Calculated properties

Formula & Case & Theory & Al height above the topmost atoms of the clean surface [Å] & Displacement Δr of Al from its nominal lattice site [Å] & Minimum Al–Ti interatomic distance [Å] & Al Bader charge [e] & Maximum atomic displacement d$_{max}$ in the host [Å] \\
\hline
substitutional Al on a top-layer N site of the TiN(100) surface & Al moves off-site on relaxation & rev-vdW-DF2 & 1.45 & 1.45 & 2.72 & -0.55 & 0.14 \\